Computed values

peroxide-type STH defect (q = +2) in a-InGaZnO4 (low density, 5.53 g cm⁻³), on atoms within a few Å of an O site at the top of the valence band, originally bonded to Ga at 1.83 Å, Zn at 1.90 Å, Zn at 1.91 Å; HSE06 (remark: a learned potential made the glass; not checked against measurements, and a related check on crystals missed; a single hole may be bound too weakly; one site in one model); effective correlation energy U -0.30 eV
vacant O site near the amorphous HfO2/monolayer WSe2 interface, 2.0 Å into the amorphous HfO2 from interface 2, at a site bonded to 3 Hf; r2SCAN+rVV10 (remark: one site in one model; the defect moves or rebonds away from this site; a lower structure may be missing; the same calculation in HSE06 missed its lab check); effective correlation energy U (charge +1) -2.07 eV
N on O's site in amorphous In-Ga-Zn oxide (In:Ga:Zn = 1:2:1), at an O site originally bonded to Ga at 1.84 Å, Zn at 1.88 Å, Ga at 1.88 Å; HSE06 (remark: a learned potential made the glass; not checked against measurements, and a related check on crystals missed; a single hole may be bound too weakly; one site in one model; may include the glass's own relaxation); effective correlation energy U -0.62 eV
an O vacancy near the interface of Hf0.5Zr0.5O2/SiO2 on Si(001), 0.4 Å into the amorphous SiO2 from interface 3, the second interface of SiO2 with Hf0.5Zr0.5O2, at a site bonded to 1 Hf + 1 Si + 1 Zr; r²SCAN (remark: one site in one model; not converged with the cell's size; the same calculation in HSE06 missed its lab check); effective correlation energy U (charge +1) -1.91 eV
Si_C near the 4H-SiC(1-100)/SiO2 interface, 0.2 Å into the amorphous SiO2 from interface 1, at a site bonded to 1 O + 3 Si; r²SCAN (remark: one site in one model; the same calculation in HSE06 missed its lab check); effective correlation energy U (charge 0) 2.86 eV; effective correlation energy U (charge -1) 0.43 eV
interstitial O in amorphous In-Ga-Zn oxide (In:Ga:Zn = 2:3:1), at a site where it rests at charge 0 as a peroxide ion, with O bonded to In at 2.10 Å, In at 2.13 Å, and O bonded to Ga at 1.91 Å, In at 2.33 Å; HSE06 (remark: a learned potential made the glass; not checked against measurements, and a related check on crystals missed; a single hole may be bound too weakly; one site in one model; a lower form of another sort isn't counted); effective correlation energy U -0.92 eV
interface-adjacent O vacancy for o-Hf0.5Zr0.5O2(100) on a-SiO2, 3.3 Å into the amorphous SiO2 from interface 2, at a site bonded to 2 Si; r²SCAN (remark: one site in one model; the same calculation in HSE06 missed its lab check); effective correlation energy U (charge +1) -1.10 eV
nitrogen-on-oxygen substitutional defect in amorphous indium-gallium-zinc oxide (In:Ga:Zn molar ratio of 1:1:2), mean over sites; HSE06 (relaxed in HSE06) (remark: a learned potential made the glass; not checked against measurements, and a related check on crystals missed); effective correlation energy U 0.04 eV